Calculated properties

r2SCAN+D3(BJ)-ATM gives a neutral P-on-Sn antisite defect in ZnSnAsP (space group Cc) (32-atom cell, from the pure elements) (remark: doubtful: it includes the strain energy of another functional's geometry) an E_form of 1.65 eV.

r2SCAN+D3(BJ) gives the (110) Na3Cl2Br surface (space group I4/mmm) (8.6 Å film) (remark: doubtful: it includes the strain energy of another functional's geometry) an E_surf of 0.27 J/m2.